Calculations on BiVS₂Se₂ [Pm] with SCAN (remark: doubtful) yield an average DOS within approximately ±0.2 eV of the Fermi level of 0.146 states/eV per atom.
With DFT (PBEsol), we obtain for the (110) facet of Ir₄ZnAlB₄ [C2/m] (t_film = 8.5 Å) an average DOS within approximately ±0.2 eV of the Fermi level of 0.580 states/eV per atom.
Calculations on TiNiGe2 [Pmn21] with DFT (PBEsol) yield an average DOS within approximately ±0.2 eV of the Fermi level of 0.414 states/eV per atom.
Calculations on the (311) facet of face-centered cubic Rh (t_film = 6.8 Å) with DFT (PBEsol) yield an average DOS within approximately ±0.2 eV of the Fermi level of 1.678 states/eV per atom.
With r2SCAN+SOC, we obtain for AuSn₂ [Fm3̄m] an average DOS within approximately ±0.2 eV of the Fermi level of 0.476 states/eV per atom and an average band velocity magnitude at EF of 9.758 10⁵ m/s.
Calculations on a 2D sheet of CuSnO₂ [P4mm] (2-layer slab) with vdW-DF2 (remark: doubtful) yield an average DOS within approximately ±0.2 eV of the Fermi level of 0.307 states/eV per atom.
With DFT (PBE), we obtain for the (100) facet of Ba₂Sb [I4/mmm] (t_film = 5.3 Å) an average DOS within approximately ±0.2 eV of the Fermi level of 1.148 states/eV per atom.
Calculations on the (010) facet of InSn [Cmme] (t_film = 9.3 Å) with DFT (PBE) yield an average DOS within approximately ±0.2 eV of the Fermi level of 0.504 states/eV per atom.
Calculations on the (112̄0) facet of W₂CSi [P6̄m2] (t_film = 5.9 Å) with DFT (PBEsol) yield an average DOS within approximately ±0.2 eV of the Fermi level of 0.494 states/eV per atom.
Calculations on the (100) facet of LaAl₄ [I4/mmm] (t_film = 4.3 Å) with WC (remark: doubtful) yield an average DOS within approximately ±0.2 eV of the Fermi level of 0.684 states/eV per atom.
With DFT (PBE), we obtain for the (001) facet of rock salt YSb [Fm3̄m] (t_film = 15.3 Å) an average DOS within approximately ±0.2 eV of the Fermi level of 0.127 states/eV per atom.
Calculations on the (101̄0) facet of Hf₅ZrN₆ [P6̄2m] (t_film = 14.2 Å) with DFT (PBE) yield an average DOS within approximately ±0.2 eV of the Fermi level of 0.455 states/eV per atom.
Calculations on the (101̄0) facet of VMoN₂ [P3̄m1] (t_film = 4.8 Å) with DFT (PBEsol) yield an average DOS within approximately ±0.2 eV of the Fermi level of 0.541 states/eV per atom.
With DFT (PBEsol), we obtain for the (110) surface of Co [Fm-3m] (4.9 Å film) an average DOS within approximately ±0.2 eV of the Fermi level of 1.178 states/eV per atom, a spin polarisation near the Fermi level of -69.98 % and a highest spin magnetic moment among all atomic sites of 1.813 Bohr magnetons.
With DFT (PBE), we obtain for the (100) facet of ordered W₀.₅Mo₀.₅N [Imm2] (t_film = 7.1 Å) an average DOS within approximately ±0.2 eV of the Fermi level of 0.644 states/eV per atom.
With RPBE, we obtain for the (101̄0) facet of PdTe₂ [P3̄m1] (t_film = 7.1 Å) an average DOS within approximately ±0.2 eV of the Fermi level of 0.248 states/eV per atom.
Calculations on the (110) facet of NaCr₂S₄ [P2/m] (t_film = 9.0 Å) with DFT (PBE) yield an average DOS within approximately ±0.2 eV of the Fermi level of 0.554 states/eV per atom, a spin polarisation near the Fermi level of 100 % and a highest spin magnetic moment among all atomic sites of 2.603 Bohr magnetons.
Calculations on the (100) surface of orthorhombic PtSi [Pnma] (8.4 Å film) with optB88-vdW yield an average DOS within approximately ±0.2 eV of the Fermi level of 0.344 states/eV per atom.
Calculations on the (100) facet of IrPtGeSi [Pmn2₁] (t_film = 3.6 Å) with vdW-DF2 yield an average DOS within approximately ±0.2 eV of the Fermi level of 0.466 states/eV per atom.
With DFT (LDA), we obtain for B2 PdCu (remark: doubtful) an average DOS within approximately ±0.2 eV of the Fermi level of 0.702 states/eV per atom.
With DFT (r2SCAN), we obtain for a (100) film of CoGe (about 11 Å thick, with Pt for the outermost Co) an average DOS within approximately ±0.2 eV of the Fermi level of 0.482 states/eV per atom.
With DFT (PBEsol), we obtain for the (101) facet of AgAu [P4/mmm] (t_film = 9.4 Å) an average DOS within approximately ±0.2 eV of the Fermi level of 0.310 states/eV per atom.
With DFT (PBE), we obtain for the (110) facet of HfTi₂Fe [P4/mmm] (t_film = 8.4 Å) (remark: doubtful) an average DOS within approximately ±0.2 eV of the Fermi level of 1.011 states/eV per atom.
With vdW-DF-C09, we obtain for a 2D sheet of InVSe₄ [Pmn2₁] (2-layer slab) an average DOS within approximately ±0.2 eV of the Fermi level of 0.474 states/eV per atom.